compound  space group  system  method  remark  result
the gas-phase dissociation AlH(iBu)⁻ → AlH + iBu⁻  -  -  ωB97M-V//ωB97X-D3(BJ)  not checked against measurements  E_diss at 0 K 2.69 eV
breakdown of CHCHO already adsorbed on tungsten (110) into HCO* and CH*  -  -  optB88-vdW//rev-vdW-DF2  not checked against measurements  ΔE of reaction with adsorbates at infinite separation -0.86 eV
clean (100) facet of TiN  -  ordered monolayer of the carboxylic acid C9H18O2 (R-COOH → RCOO* + ½ H2, R = octyl), molecular coverage 3.74 nm⁻², 1 per periodic cell  optB88-vdW on rev-vdW-DF2 geometries  this kind of calculation missed its lab check; such changes were mostly too negative; noisy by about 0.05 eV  work function change upon coating 0.19 eV
CoSi₂  Fm3̄m, No. 225  Na diffusing interstitially  r2SCAN  not checked against measurements  3D migration barrier 2.39 eV; highest saddle-point energy along the Na diffusion path relative to bulk Na 5.42 eV
a 3-atom Co cluster on Si(100)-(2×1), with one NH2 and one H on each dimer, and every NH2 on the same side of the row  -  lowest form found, including any reaction with the surface  rev-vdW-DF2  the same calculation in r2SCAN+rVV10 missed its lab check; may include a change of the surface itself; an atom lies within the surface; it reacts with the surface, and a lower structure may well be missing  formation energy per atom relative to the bulk metal 0.91 eV; binding energy per atom relative to free atoms (positive = bound) 4.26 eV
amorphous InGaZnO4  -  Zn atom (bonded to 4 O; 3.84 Å from the defect) at an O vacancy (charge +2; the missing O was bonded to 2 Ga and 1 Zn; nearest metals Zn at 1.8 Å, Ga at 2.2 Å, Ga at 2.3 Å, Zn at 2.9 Å and Zn at 3.4 Å)  LAK on r²SCAN geometries  such values missed their lab check; a learned potential made the glass  ⁶⁷Zn NMR quadrupolar coupling parameter C_Q 24.6 MHz
Ir(CO)₃ + AlH₃Cl → IrH(CO)₃ + AlH₂Cl reaction with all species adsorbed on Al/Ir-terminated IrAl(110)  -  -  harmonic transition-state theory on r²SCAN+rVV10//rev-vdW-DF2  the same calculation in rev-vdW-DF2 missed its lab check on barriers; a bond is so stretched that an adsorbate may be little more than its pieces  log10(k_f/s⁻¹) at 200 °C, per site at unit coverages 4.6; log10(k_f/s⁻¹) at 300 °C, per site at unit coverages 6.1; log10(k_f/s⁻¹) at 400 °C, per site at unit coverages 7.1; log10 of the site-normalized backward rate constant in s⁻¹ at unit coverages, 300 °C 3.8
the reaction CH3CHC(O)CHCHCHC* + O* → CH2CHC(O)CHCHCHC* + OH* on Rh(111)  -  -  r²SCAN+rVV10//rev-vdW-DF2  the same calculation in rev-vdW-DF2 missed its lab check; the barrier may be too low, as DFT didn't follow the whole path; the slab's lower magnetic state isn't used  activation barrier from reactants adsorbed at infinite separation 1.33 eV